According to r2SCAN+rVV10, an individual Si atom on the (100) surface of Ta has a shortest distance to an Ta atom at the most stable adsorption site of 2.60 angstrom, an adsorption height at the most stable site, measured from the clean surface's topmost atom of 1.27 angstrom, a q_Bader at the most stable adsorption site of -1.16 e and a magnitude of the Hirshfeld atomic spin population N↑ − N↓ of the adatom at the minimum-energy site of 0.00 μB.